Computed values

| crystal | case | method | remark | ¹¹⁵In NQCC (C_Q) [MHz] | η (EFG) |
|---|---|---|---|---|---|
| a-InGaZnO₄ (cooling rate 270 K/ps) | In atom (bonded to 5 O at 2.08 to 2.38 Å), no defects, quench #7 | DFT (r2SCAN) | such values missed their lab check, which had only other elements; a learned potential made the glass | 222 | 0.89 |